DFT results

AgCuCdSiTe4 in I-4, (102) surface by r2SCAN => surface formation energy 0.33 J/m²